orthorhombic BaSrTi2O6 (space group Amm2), +0.5% isotropic strain within the (010) plane
functional: DFT (PBEsol)
conduction-band effective mass: 0.64 m0

trigonal TiO2 (space group P3221)
functional: GFN1-xTB (tight binding)
conduction-band effective mass: 2.01 m0
expt.: TiO2 (anatase, I41/amd): electron mass 1 m_e (single crystal)

rhombohedral NaLiNb2O6 (space group R3), +3% [0001]/[11-20] shear strain
functional: DFT (PBE)
remark: doubtful
conduction-band effective mass: 2.38 m0

pre-perovskite PbTiO3 (space group I4/m)
functional: DFT (PBE)
conduction-band effective mass: 1.11 m0